DFT results

Formula & Symmetry & Case & Functional & Result \\
\hline
ZnMg$_2$O$_3$ & C2/m, monoclinic & -1% biaxial strain in the (001) plane & GGA-PBEsol & longest Zn–neighbour distance in the first coordination sphere 2.152 angstrom; strain perpendicular to the (001) plane 0.745 % \\
Zn$_2$CdTe$_3$ & C222$_1$, orthorhombic & - & r²SCAN & longest Zn–neighbour distance in the first coordination sphere 2.668 angstrom \\
Zn$_6$MgO$_7$ & C2/m, monoclinic & +2.4% uniaxial strain along [010] & GGA-PBEsol & longest Zn–neighbour distance in the first coordination sphere 2.167 angstrom; mean ε$_{trans}$ -0.712 % \\
Zn$_3$P$_2$O$_8$ & C2/c, monoclinic & +2.4% uniaxial strain along [010] & GGA-PBE & longest Zn–neighbour distance in the first coordination sphere 2.036 angstrom; mean ε$_{trans}$ -1.025 % \\